Calculated properties

amorphous SiO2 with 4.1 OH per nm², tetrakis(dimethylamido)hafnium adsorbed on a full inhibitor layer of HCOOH (bound by HCOOH + OH* → CHO2* + H2O; 4.1 per nm²), 1.45 nm² cell | r²SCAN+rVV10 (remark: one patch of a glass that a learned potential made; the slab has a lower form) | d_min(Hf_molecule–O_inhibitor): 2.44 Å | precursor Hf height above the top non-hydrogen atom of the undisturbed layer: 0.8 Å | q_Bader of the adsorbed molecule: 0.06 e